Calculated properties

compound & system & theory & remark & result \\
\hline
otherwise H-covered InN(0001) & reaction AlCH3(g) + NH2* → NH(AlH(CH3))* (insertion in a surface bond) at a surface In atom, H on three top atoms in four, a neighbouring In bears H, 1.30 nm² cell & transition-state theory on RPBE//r²SCAN+rVV10 & not checked against measurements; its electronic state is in doubt; the path was followed in a higher electronic state; the surface has already gained unpaired spins; the surface rearranged as it relaxed & log10 of the rate constant of crossing the barrier in s⁻¹ (from the adsorbed state, 400 °C) 4.1; log10 of the rate constant of crossing the barrier in s⁻¹ (from the adsorbed state, 550 °C) 5.8; log10 of the rate constant of crossing the barrier in s⁻¹ (from the adsorbed state, 700 °C) 7.0 \\
amorphous Si3N4 with 4.3 NH2 and 4.3 NH per nm² & reaction NH2* + H2S → SH* + NH3 (surface group's replacement), 1.16 nm² cell & transition-state theory on rev-vdW-DF2//r²SCAN+rVV10 & not checked against measurements; a higher saddle may lie on the way; its edge-sharing tetrahedra may be unusually reactive; one patch of a glass that a learned potential made & log10 of the rate constant of crossing the barrier in s⁻¹ (from the adsorbed state, 300 °C) 3.2; log10 of the rate constant of crossing the barrier in s⁻¹ (from the adsorbed state, 400 °C) 4.4 \\
hydroxylated hexagonal La2O3(0001), with 10.0 OH per nm² & reaction O-H* + WF6 → O-WF5* + HF (first ligand exchange), 1.20 nm² cell & transition-state theory on r²SCAN+rVV10 & this method missed its lab check on barriers; a higher saddle may lie on the way; a more strongly bound state lies off this path; other bonds change too & log10 of the rate constant of crossing the barrier in s⁻¹ (from the adsorbed state, 100 °C) -0.9; log10 of the rate constant of crossing the barrier in s⁻¹ (from the adsorbed state, 200 °C) 1.6; log10 of the rate constant of crossing the barrier in s⁻¹ (from the adsorbed state, 300 °C) 3.3; log10 of the rate constant of crossing the barrier in s⁻¹ (from the adsorbed state, 400 °C) 4.4 \\
methyl-capped low-cristobalite SiO2(101) with 2.4 trimethylsiloxyl groups and 2.4 OH per nm² & etch step (*O)Si(CH3)3 + HF(g) + NH3(g) → *OH + NH3(g) + SiF(CH3)3(g) (HF breaking the last Si-O back bond, with NH3 as the proton's relay), cell area 1.63 nm² & transition-state theory on ωB97M-V//r²SCAN+rVV10 with a CCSD(T) cluster correction & r2SCAN+rVV10 missed its lab check on barriers & log10 of the rate constant of crossing the barrier in s⁻¹ (from the adsorbed state, 25 °C) -7.0; log10 of the rate constant of crossing the barrier in s⁻¹ (from the adsorbed state, 250 °C) 1.4; log10 of the rate constant of crossing the barrier in s⁻¹ (from the adsorbed state, 600 °C) 5.8 \\
α-phase Al2O3(0001) surface after hydroxylation, with an areal density of bridging OH of 15.3 nm⁻² & reaction O-WCl4* + H2O → O-WCl3(OH)* + HCl (co-reactant's ligand exchange; following O-H* + WCl5 → O-WCl4* + HCl; the grafted W is bonded to one O of the surface), surface supercell of 1.37 nm² & transition-state theory on HSE06-D3(BJ)//r²SCAN+rVV10 & r2SCAN+rVV10 missed its lab check on barriers & log10 of the rate constant of crossing the barrier in s⁻¹ (from the adsorbed state, 300 °C) 5.0; log10 of the rate constant of crossing the barrier in s⁻¹ (from the adsorbed state, 400 °C) 6.1 \\
fluorinated anatase TiO2(101) with an F coverage of 10.3 nm⁻² & ligand transfer F* + AlCl(CH3)2 → CH3* + AlFCl(CH3), which hands CH3 to a top Ti atom (originally bonded to 4 O and 2 F), cell area 1.16 nm² & transition-state theory on rev-vdW-DF2//r²SCAN+rVV10 & r2SCAN+rVV10 missed its lab check on barriers; a higher saddle may lie on the way; its electronic state is in doubt; the path was followed in a higher electronic state; the products lie above the transition state & log10 of the rate constant of crossing the barrier in s⁻¹ (from the adsorbed state, 150 °C) 2.0; log10 of the rate constant of crossing the barrier in s⁻¹ (from the adsorbed state, 250 °C) 3.6; log10 of the rate constant of crossing the barrier in s⁻¹ (from the adsorbed state, 350 °C) 4.8 \\
H-terminated Si(100)-(2×1), one H per dimer atom & etch step (*Si)2(*SiH)SiF + HF(g) + H2O(g) → (*Si)2SiF2 + *SiH2 + H2O(g) (HF breaking the Si-Si dimer bond, with H2O as the proton's relay), cell area 1.18 nm² & transition-state theory on HSE06-D3(BJ)//r²SCAN+rVV10 & r2SCAN+rVV10 missed its lab check on barriers & log10 of the rate constant of crossing the barrier in s⁻¹ (from the adsorbed state, 25 °C) -7.1; log10 of the rate constant of crossing the barrier in s⁻¹ (from the adsorbed state, 250 °C) 0.9 \\
hydroxylated m-ZrO2(001) (7.5 bridging OH nm⁻²) & reaction O-H* + AlCl3 → O-AlCl2* + HCl (first ligand exchange), surface supercell of 1.07 nm² & transition-state theory on HSE06-D3(BJ)//r²SCAN+rVV10 & r2SCAN+rVV10 missed its lab check on barriers; a higher saddle may lie on the way; a lower path may exist & log10 of the rate constant of crossing the barrier in s⁻¹ (from the adsorbed state, 100 °C) 2.4; log10 of the rate constant of crossing the barrier in s⁻¹ (from the adsorbed state, 200 °C) 4.9; log10 of the rate constant of crossing the barrier in s⁻¹ (from the adsorbed state, 300 °C) 6.5; log10 of the rate constant of crossing the barrier in s⁻¹ (from the adsorbed state, 400 °C) 7.7 \\
clean (111) surface of bixbyite Y2O3 & ligand transfer O* + COF2 → O-COF* + F*, which hands F to a top Y atom (originally bonded to 5 O), cell area 1.94 nm² & transition-state theory on HSE06-D3(BJ)//r²SCAN+rVV10 & not checked against measurements; a higher saddle may lie on the way; the saddle covers only a later part of the step & log10 of the rate constant of crossing the barrier in s⁻¹ (from the adsorbed state, 150 °C) 3.7; log10 of the rate constant of crossing the barrier in s⁻¹ (from the adsorbed state, 250 °C) 5.6; log10 of the rate constant of crossing the barrier in s⁻¹ (from the adsorbed state, 350 °C) 6.9 \\
surface-fluorinated wurtzite ZnO(10-10), θ(F) = 11.9 nm⁻² & ligand transfer F* + SiBr(CH3)3 → Br* + SiF(CH3)3, which hands Br to a top Zn atom (originally bonded to 4 F and 1 O), cell area 1.34 nm² & transition-state theory on RPBE//r²SCAN+rVV10 & r2SCAN+rVV10 missed its lab check on barriers; the barrier may be largely the molecule's release from another site; the surface is metastable, as it has a lower form & log10 of the rate constant of crossing the barrier in s⁻¹ (from the adsorbed state, 150 °C) -3.4; log10 of the rate constant of crossing the barrier in s⁻¹ (from the adsorbed state, 250 °C) -0.4; log10 of the rate constant of crossing the barrier in s⁻¹ (from the adsorbed state, 350 °C) 1.7 \\
otherwise adsorbate-free Si0.5Ge0.5(001) 2×1 surface, epitaxially strained to Si (−2.0%) & reaction SbH* → Sb* + H* (decomposition of an adsorbed fragment; the group's H moves to a surface Si atom that is two bonds from its site) bridging the two atoms of one dimer (Si and Si), surface supercell of 2.36 nm² & transition-state theory on RPBE//r²SCAN+rVV10 & r2SCAN+rVV10 missed its lab check on barriers; one random arrangement of the alloy & log10 of the rate constant of crossing the barrier in s⁻¹ (400 °C) 10.6; log10 of the rate constant of crossing the barrier in s⁻¹ (600 °C) 11.0; log10 of the rate constant of crossing the barrier in s⁻¹ (800 °C) 11.4; log10 of the rate constant of crossing the barrier in s⁻¹ (1000 °C) 11.6 \\
hydroxylated MgO(111), with 13.1 bridging OH per nm² & reaction O-H* + Ti(NMe2)4 → O-Ti(NMe2)3* + HNMe2 (first ligand exchange), simulation cell of area 0.91 nm² & transition-state theory on r²SCAN+rVV10 & this method missed its lab check on barriers; a higher saddle may lie on the way; crowded by its periodic images & log10 of the rate constant of crossing the barrier in s⁻¹ (from the adsorbed state, 100 °C) 2.8; log10 of the rate constant of crossing the barrier in s⁻¹ (from the adsorbed state, 200 °C) 4.9; log10 of the rate constant of crossing the barrier in s⁻¹ (from the adsorbed state, 300 °C) 6.3; log10 of the rate constant of crossing the barrier in s⁻¹ (from the adsorbed state, 400 °C) 7.3 \\
InAs(110) clean surface & reaction GaCl3(g) → GaCl2* + Cl* (dissociative adsorption; GaCl2 goes to the As atom and Cl to the In atom) at two bonded surface atoms (bare In and bare As), surface supercell of 1.57 nm² & transition-state theory on ωB97M-V//r²SCAN+rVV10 & r2SCAN+rVV10 missed its lab check on barriers & log10 of the rate constant of crossing the barrier in s⁻¹ (from the adsorbed state, 400 °C) 6.9; log10 of the rate constant of crossing the barrier in s⁻¹ (from the adsorbed state, 550 °C) 8.0; log10 of the rate constant of crossing the barrier in s⁻¹ (from the adsorbed state, 700 °C) 8.8 \\
NiAl(110) bearing 4.3 Br per nm² on the terrace & etch step *NiBr + *Br → NiBr2(g) (the Ni is an adatom, and takes Br from the terrace), cell area 0.92 nm² & transition-state theory on RPBE//r²SCAN+rVV10 & not checked against measurements; a structure isn't fully relaxed; the products lie above the transition state & log10 of the rate constant of crossing the barrier in s⁻¹ (25 °C) 10.3; log10 of the rate constant of crossing the barrier in s⁻¹ (250 °C) 11.2; log10 of the rate constant of crossing the barrier in s⁻¹ (600 °C) 11.7 \\
(111) surface of germanium with every outermost atom terminated by a single hydrogen atom & etch step (*Ge)GeF3 → *GeF + GeF2(g) (GeF2 leaving; once the site has reacted with 2 HF), in-plane cell area of 1.25 nm² & transition-state theory on HSE06-D3(BJ)//r²SCAN+rVV10 & r2SCAN+rVV10 missed its lab check on barriers & log10 of the rate constant of crossing the barrier in s⁻¹ (25 °C) -6.1; log10 of the rate constant of crossing the barrier in s⁻¹ (250 °C) 2.5; log10 of the rate constant of crossing the barrier in s⁻¹ (600 °C) 7.1 \\
clean GaN(10-10), with one Mg atom in the nearest like top site that isn't bonded to the site & reaction NH3(g) → NH2* + H* (dissociative adsorption; NH2 goes to the Ga atom and H to the N atom) at two bonded surface atoms (bare Ga and bare N), 1.32 nm² cell & transition-state theory on rev-vdW-DF2//r²SCAN+rVV10 & r2SCAN+rVV10 missed its lab check on barriers; the adsorbed state is at another site & log10 of the rate constant of crossing the barrier in s⁻¹ (from the adsorbed state, 700 °C) 9.2; log10 of the rate constant of crossing the barrier in s⁻¹ (from the adsorbed state, 900 °C) 9.9; log10 of the rate constant of crossing the barrier in s⁻¹ (from the adsorbed state, 1100 °C) 10.4 \\